When BeAlH5 (space group C2/c) is calculated with r2SCAN meta-GGA, the electron mass (at 9° from [10−1]) is 0.36 m_e, the electron mass (along b) is 0.42 m_e and the electron mass (at 7° from [101]) is 1.5 m_e. We ran r²SCAN+rVV10 shifted to the HSE06 gap on KP (space group P212121) and found that its refractive index at long wavelengths is 2.45, its electronic permittivity is 5.98, its refractive index at 589 nm is 2.84, its birefringence at long wavelengths is 0.447, its birefringence at 589 nm is 0.765 and its onset of direct absorption at 1 per μm is 1.82 eV. We ran r²SCAN+rVV10 on C7H9NO (space group Pc) and found that its elastic constant (C44) is 9.7 GPa, its elastic constant (C55) is 10.3 GPa, its elastic constant (C66) is 12.3 GPa, its elastic constant (C15) is 2.4 GPa, its elastic constant (C25) is -0.4 GPa and its elastic constant (C35) is 14.1 GPa. When Sr2Ti7O16 (space group R-3) is calculated with r²SCAN shifted to the HSE06 gap, the onset of direct absorption at 1 per μm is 4.29 eV, the calculated onset above band gap is 0.13 eV, the onset of direct absorption at 10 per μm is 4.46 eV, the direct absorption at 589 nm is 0.00 per μm and the efficiency of an ideal solar cell 0.5 μm thick by direct absorption is 0.0 %. We ran r2SCAN meta-GGA on the barium platinum gallium silicide Ba₂Pt₄Ga₃Si (space group P4̄m2) and found that its unscreened plasma energy of free electrons is 4.16 eV, its least unscreened plasma energy over polarisations is 2.11 eV, its lowest plasmon is 12.11 eV, its plasmonic quality −ε1/ε2 at 633 nm is 0.63, its sunlight absorbed by an opaque piece is 37 % and its daylight through a 10 nm film is 35 %. When the manganese chromium vanadium oxide MnCr₂VO₈ (space group Cmmm) is calculated with r²SCAN+U, the permittivity at 633 nm (ε1) is 5.6 and the permittivity at 633 nm (ε2) is 5.2. When the Ti-Mn-Ir compound Ti₅MnIr₆ (space group P2/m) is calculated with r2SCAN meta-GGA, the states at the Fermi level per eV per atom of its element (Ti 3d) is 0.92, the states at the Fermi level per eV per atom of its element (Mn 3d) is 0.41 and the states at the Fermi level per eV per atom of its element (Ir 5d) is 0.29. When the Ni-Zn compound Ni₃Zn (space group C2/m) is calculated with r2SCAN meta-GGA, the reflectance (450 nm) is 58 %, the reflectance (550 nm) is 63 %, the reflectance (633 nm) is 66 % and the reflectance (650 nm) is 67 %. When the strontium platinum antimonide SrPtSb (space group I4₁md) is calculated with r²SCAN+rVV10, the absorption of a small sphere in water (400 to 700 nm) is 21 μm²/μm³ and the absorption of a small sphere in water (700 to 1350 nm) is 11 μm²/μm³. When RhAsP (space group P2₁) is calculated with r²SCAN + SOC, the valence spin splitting is 0.00 meV, the valence spin splitting coefficient α is 0.15 eV Å and the conduction spin splitting is 8 meV. When Ba3Pd3Ga (space group C2/m) is calculated with r2SCAN meta-GGA, the electrons per atom (filled shells, Ga 4p) is 2.5 and the band centre from the Fermi level (filled shells, Ga 4p) is -2.30 eV. We ran r2SCAN meta-GGA on Na₄AlSbO₆ (space group C2) and found that its electrons per atom (filled shells, O 2p) is 5.2 and its band centre from the valence band top (filled shells, O 2p) is -1.46 eV.